Computed values

Sr₂CP₂Cl₂ (C2/m), ε_biax = -3% in the (001) plane by GLLB-SC (remark: doubtful) => effective mass of electrons 2.70 m_e
WMo₂VTe₈ (Pm), ε_biax = +0.5% in the (001) plane by PBE+D3(BJ) => distance from Te to its farthest first-shell neighbor 2.821 angstrom, perpendicular strain ε_⊥ along the (001) normal -0.371 %
GaHfN₂F (P6̄m2) by r2SCAN+rVV10 => mean atomic volume 12.0 Å³/atom
ordered Zn₂Sn₀.₅Si₀.₅O₄ (P2/m) by rigid-ion Morse (force field) => mean atomic volume 10.1 Å³/atom